formula, space group, case, functional, E_vac − EF [eV]
Nb4W3, R-3m, "(0001) surface, 6.5 Å film", DFT (r2SCAN), 4.10
PdWP₂, "P6₃/mmc, #194", "(112̄0)-oriented surface, 8.5 Å thick", r2SCAN+SOC, 4.81
Sc2CuSe, Cmcm, "(110) surface, 10.8 Å film", rVV10, 3.37
Pt₅In, -, "film with its surfaces parallel to the (010) planes, slab thickness ca. 8 Å, Miller indices {110} referred to the underlying cubic lattice", MS-PBEl, 5.13
MgHf₂Zr, "P4mm, #99", "(110)-oriented surface, 8.8 Å thick", DFT-PBEsol, 3.80
Ti2ZrMoC4, R3m, "(11-20) surface, 7.8 Å film", DFT (r2SCAN), 3.63
Ni2AuSn2, P3m1, "(11-20) surface, 8.5 Å film", r2SCAN+rVV10, 4.72
Mg2LaPt2, I4/mmm, "(100) surface, 4.1 Å film", hybrid DFT (HSE06), 3.40